First-principles data

Compound & System & Theory & Remark & Result \\
\hline
clean W(110) surface & reaction AlMe2(OiPr) → AlC4H10O* + CH3* (AlMe2(OiPr) = isopropoxodimethylaluminium) at a full inhibitor layer of bis(dimethylamino)dimethylsilane (bound by SiMe2(NMe2)2 → SiC4H12N* + C2H6N*; 1.3 per nm²), less one molecule per cell,, lateral cell area: 1.48 nm² & optB88-vdW//r2SCAN+rVV10 & not checked against measurements & E$_{TS}$ − E(separated reactants) -2.36 eV; surface reaction barrier starting from the adsorbed state 0.03 eV; change in transition-state energy due to the inhibitor (inhibited − uninhibited, most favorable site on each) 0.18 eV; reaction energy from the separated reactants to the adsorbed products -2.58 eV \\
glassy SiO_x at x = 1.75 (Si$_{40}$O$_{70}$ structural model) & reaction Si-O + NH3 → Si-NH2 + H-O of one molecule with one Si-O bond, for one 1.63 Å Si–O bond chosen for its low-energy transition state, attacked Si coordinated by 4 O, leaving O by 2 Si, Si–O–Si angle 137° & PBE0-D3(BJ) on r2SCAN+rVV10 geometries & barely checked against measurements; the glass is a bond-switching model; probably about 0.2 eV too low, to judge by coupled cluster on molecules & saddle-point energy (isolated molecule + pristine glass taken as zero) 0.40 eV; E$_{TS}$ − E(lowest state of the molecule beside the bond) 1.00 eV \\